PW91 run on WP, (100) film, about 9 Å thick, with Sb for the outermost P finished: vacuum work function = 4.78 eV
r2SCAN+rVV10 run on molybdenum mononitride (MoN) (P6_3/mmc), (10-10) face, film 4.9 angstroms in thickness finished: vacuum work function = 4.52 eV [measured: MoN (phase not stated): work function = 5.33 eV (capacitor top electrode material)]